Calculated properties

According to DFT-r2SCAN, an O atom (bonded to 4 In; 3.17 Å from the defect) at an O vacancy holding one H (charge +1; as H on metal; the missing O was bonded to 3 In and 1 Zn; nearest metals In at 2.2 Å, In at 2.3 Å, Zn at 2.7 Å, In at 2.7 Å and Zn at 3.6 Å) in amorphous oxide with a metal composition of In:Ga:Zn = 10:1:1 (remark: not checked against measurements; a learned potential made the glass; without the cell's charged background, about 0.2 eV higher per unit of positive charge; with the core hole its sign may differ) has an initial-state oxygen 1s core-electron binding energy minus its mean value in the film without defects of 0.20 eV and an initial-state ΔBE(O 1s) vs. the same atom without the defect of -0.06 eV.

According to r²SCAN+rVV10, Hf0.5Zr0.5O2 in the antipolar Pbca structure with a cation-site Sn doping level of 6.25% (polar-phase (111) in-plane lattice, ε∥ = +2%, this phase in its lowest-energy epitaxial orientation, single quasirandom Hf15Zr15Sn2O64 supercell) (remark: not checked against measurements) has an energy difference from the polar Pca2_1 film, E − E_film(Pca2_1) of 2.0 meV per formula unit.

According to DLPNO-CCSD(T)/CBS//B3LYP-D4 plus ωB97M-V/SMD solvation, the aqueous reaction NH2OH + SiH(OH)(GeH3)2 → SiH(OH)(GeH3)(ONH2) + GeH4 (undissociated molecules at 1 mol/L in pure water, no explicit solvent) (remark: checked against only a few measurements) has a Gibbs free energy of reaction at 25 °C of -81.7 kJ/mol.

According to ωB97M-V//r²SCAN+rVV10, OH on the As-dimer-terminated GaAs(100)-(2×2) surface with one H on each dimer (coverage 0.78 × 10¹⁴ cm⁻², molecular state) (remark: not checked against measurements; at best metastable, as a reacted form is lower in r2SCAN+rVV10; a bond of the surface opens) has a ΔE_ads (negative means binding) of -2.29 eV.

According to ωB97M-V//r²SCAN+rVV10, the etch step *Hf + *OH + HF(g) + NH3(g) → *Hf-F + H2O(g) + NH3(g) (HF turning OH into H2O, with NH3 as the proton's relay) on amorphous HfO2 with 6.7 OH per nm² (1.19 nm² cell) (remark: not checked against measurements; a better way to the gas may need less; one patch of a glass that a learned potential made; the product is barely a minimum) has an E_des,total (both gaseous products) of 1.88 eV.

According to rev-vdW-DF2, the surface reaction CH3CH2OH* → CH2CH2OH* + H* over Ir(111) at a Me-amd coverage of 2.5 per nm² (1.61 nm² cell, Me-amd: N,N'-dimethylacetamidinate) (remark: this method missed its lab check on clean surfaces' barriers; it binds differently on the clean surface; the clean surface's cell may differ in width) has a change in transition-state energy from the clean surface, with both energies relative to the gas of 0.40 eV.

According to rev-vdW-DF2 on r²SCAN+rVV10 geometries, the reaction Si-O + H2 → Si-H + H-O of one molecule with one Si-O bond in borosilicate glass (BSG) with 4 B atoms per 15 Si atoms (Si30B8O72 cell) (one representative site, d(Si–O) = 1.63 Å, ∠Si–O–Si = 126°, attacked Si bound to 4 O, leaving O to 2 Si) (remark: barely checked against measurements; the glass is a bond-switching model; probably about 0.2 eV too low, to judge by coupled cluster on molecules) has an energy of the transition state with respect to the separated reactants (free molecule and glass) of 2.54 eV and an activation energy Ea from the lowest-energy pre-reaction state at the bond of 2.59 eV.

According to rev-vdW-DF2, an ordered monolayer of the phosphonic acid C6H7O3P (R-PO(OH)2 → RPO3H* + ½ H2, R = phenyl) on bare (100) surface of TiC (molecular coverage 4.29 nm⁻², 2 per periodic cell) (remark: this kind of calculation missed its lab check; such changes were mostly too negative) has a ΔWF upon coating of -0.52 eV.

According to HSE06-D3(BJ)//r²SCAN+rVV10 with a ωB97M-V cluster correction, the reaction N-GaMe2* + N2H4 → N-GaMe(NHNH2)* + CH4 (co-reactant's ligand exchange; following N-H* + GaMe3 → N-GaMe2* + CH4; the grafted Ga is bonded to one N and one NH2 of the surface) on β-Si3N4(0001) terminated with 6.0 NH2 and 6.0 NH groups per nm² (in-plane supercell area of 1.50 nm²) (remark: r2SCAN+rVV10 missed its lab check on barriers) has an Ea (from the adsorbed state) of 1.69 eV, a TS energy relative to isolated reactants of 1.16 eV and a backward barrier from an intermediate of 2.15 eV.

According to r²SCAN+rVV10, a vacuum-separated ZrO2 (111) slab containing 6 cation planes and constructed from the non-centrosymmetric orthorhombic structure (space group Pca2_1) (polar c axis, 1×2 supercell, 2 OH⁻ adsorbed on the positive surface and as many H⁺ on the negative, 2 La substituting for Zr and 1 O vacancy, all per 92 Å² cell, dopants in the central layers) (remark: not checked against measurements) has an average bond-vector distortion on doping, cation layer 1 counted from the P⁺ face of 0.21 Å, an average bond-vector distortion on doping, cation layer 2 counted from the P⁺ face of 0.32 Å, an average bond-vector distortion on doping, cation layer 3 counted from the P⁺ face of 0.33 Å, an average bond-vector distortion on doping, cation layer 4 counted from the P⁺ face of 0.09 Å, an average bond-vector distortion on doping, cation layer 5 counted from the P⁺ face of 0.02 Å and an average bond-vector distortion on doping, cation layer 6 counted from the P⁺ face of 0.01 Å.

At the RPBE level, boron arsenide (space group F-43m, #216) (triaxial tension, σ1 = σ2 = σ3) shows a hydrostatic tensile stress at a mean linear strain of 12% of 20.1 GPa, a hydrostatic tensile stress at a mean linear strain of 14% of 20.5 GPa, a hydrostatic tensile stress at a mean linear strain of 16% of 20.5 GPa, a hydrostatic tensile stress at a mean linear strain of 18% of 20.3 GPa and a hydrostatic tensile stress at a mean linear strain of 20% of 19.8 GPa.

At the r²SCAN on HSE06 geometries level, a substitutional Au impurity at the Ga site (Au_Ga) in gallium phosphide (charge -1, spin 1/2, about Cs symmetry, nucleus: P with 4 Ga at 2.35 to 2.37 Å, 3.84 Å from the atom with the most spin) (remark: the isotropic part lacks core polarization) shows an isotropic hfcc a(³¹P) of 24.6 MHz and an anisotropic part of the ³¹P hyperfine tensor, (A∥ − a_iso)/2 of 7.54 MHz.